Calculated properties

With DFT (r2SCAN), we obtain for orthorhombic Pd-Hf-Ga compound Pd$_{2}$HfGa in Pmmn a colour CIELAB (L*) of 76, a colour CIELAB (a*) of 0.00, a colour CIELAB (b*) of 2 and a colour CIELAB (C*) of 2.

With DFT (r2SCAN), we obtain for orthorhombic Ta-V compound Ta$_{5}$V in Cmcm a colour CIELAB (L*) of 82, a colour CIELAB (a*) of -1, a colour CIELAB (b*) of -1 and a colour CIELAB (C*) of 1.

With DFT (r2SCAN), we obtain for Zr7In in Fm-3m a colour CIELAB (L*) of 77, a colour CIELAB (a*) of 2, a colour CIELAB (b*) of 1 and a colour CIELAB (C*) of 2.

Calculations on orthorhombic Ca-Ag-Zn compound Ca$_{2}$Ag$_{5}$Zn$_{5}$ in Pmmm with DFT (r2SCAN) yield a colour CIELAB (L*) of 90, a colour CIELAB (a*) of -2, a colour CIELAB (b*) of 9 and a colour CIELAB (C*) of 9.

With DFT (r2SCAN), we obtain for Cs3MnH6 in Fm-3m a colour CIELAB (L*) of 32, a colour CIELAB (a*) of -1, a colour CIELAB (b*) of -8 and a colour CIELAB (C*) of 8.

With DFT (r2SCAN), we obtain for tetragonal Sc-Ru-Sn compound Sc$_{2}$RuSn in P4/mmm a colour CIELAB (L*) of 77, a colour CIELAB (a*) of 3, a colour CIELAB (b*) of 2 and a colour CIELAB (C*) of 4.

With DFT (r2SCAN), we obtain for monoclinic Hf-Ir-Zn compound Hf$_{2}$Ir$_{3}$Zn$_{2}$ in C2/m a colour CIELAB (L*) of 76, a colour CIELAB (a*) of -2, a colour CIELAB (b*) of 7 and a colour CIELAB (C*) of 7.

Calculations on Y2NiPt3Si4 in P-4m2 with DFT (r2SCAN) yield a colour CIELAB (L*) of 72, a colour CIELAB (a*) of 5, a colour CIELAB (b*) of 4 and a colour CIELAB (C*) of 6.

With DFT (r2SCAN), we obtain for rhombohedral Sr-Pd-Pt compound SrPd$_{2}$Pt in R$\bar{3}$m a colour CIELAB (L*) of 80, a colour CIELAB (a*) of -1, a colour CIELAB (b*) of 4 and a colour CIELAB (C*) of 4.

With DFT (r2SCAN), we obtain for tetragonal lanthanum nickel nitride (LaNiN) in P4$_{2}$/mmc a colour CIELAB (L*) of 73, a colour CIELAB (a*) of 2, a colour CIELAB (b*) of 4 and a colour CIELAB (C*) of 4.

With DFT (r2SCAN), we obtain for tetragonal Ca-Hf-Pd compound CaHf$_{2}$Pd$_{9}$ in P4/mmm a colour CIELAB (L*) of 81, a colour CIELAB (a*) of -3, a colour CIELAB (b*) of -3 and a colour CIELAB (C*) of 4.

Calculations on tetragonal Hf-Pt-Cu compound HfPt$_{6}$Cu in P4/mmm with DFT (r2SCAN) yield a colour CIELAB (L*) of 82, a colour CIELAB (a*) of -5, a colour CIELAB (b*) of -3 and a colour CIELAB (C*) of 6.